Computed values

* Zr3Sb4 (I4/mmm), scandium substitutional on zirconium (14-fold site), on 1 of 15 sublattice sites: HSE06 substitutional energy -0.13 eV
* dichromium carbide (R-3m), phosphorus substitutional on carbon, with 25% phosphorus: HSE06 density of states within about 0.4 eV of the Fermi energy 0.443 states/eV per atom